First-principles data

We ran PBEsol on BCl₂H₈InNa₄O₈ [No. 115] and found that its alloy formation enthalpy from the P4/nmm parent compounds Na₂H₄BO₄Cl and Na₂H₄InO₄Cl is -0.083 meV per atom.